DFT results

RPBE predicts that diffusion of the Ru vacancy along the Σ5 (210)[001] symmetric tilt grain boundary in CsCl-type RuAl (remark: not checked against measurements) has an energy of the defect at the boundary minus that of the same defect in bulk RuAl of -0.46 eV.